crystal	system	method	remark	result
Si(CH3)3(OH)* → Si(CH3)3* + OH* on Mo(110)	-	optB88-vdW//rev-vdW-DF2	the same calculation in rev-vdW-DF2 missed its lab check	ETS − EIS, with the adsorbed reactant as initial state 0.62 eV; transition-state energy referenced to the vapor-phase reactant -0.47 eV
loss of one Si atom from adsorbed SiSiSi to the Rh(111) surface, leaving Si2* and Si*	-	r2SCAN+rVV10//rev-vdW-DF2	the same calculation in rev-vdW-DF2 missed its lab check; an adsorbate's atoms are at most weakly bonded to each other; the slab's lower magnetic state isn't used	ETS − EIS, with the adsorbed reactant as initial state 0.17 eV
the reaction Ru(chd)* → Ru(cyclo[CH2CHCHCHCHCH])* + H* on Ru(10-15)	chd: 1,3-cyclohexadiene	r2SCAN+rVV10//rev-vdW-DF2	the same calculation in rev-vdW-DF2 missed its lab check	ETS − EIS, with the adsorbed reactant as initial state 0.31 eV
decomposition of surface-bound CH3NH2 to surface-bound CH3 and NH2 on silicon-terminated C54-TiSi2(111)	-	optB88-vdW//rev-vdW-DF2	the same calculation in rev-vdW-DF2 missed its lab check	ETS − EIS, with the adsorbed reactant as initial state 1.79 eV; transition-state energy referenced to the vapor-phase reactant 0.92 eV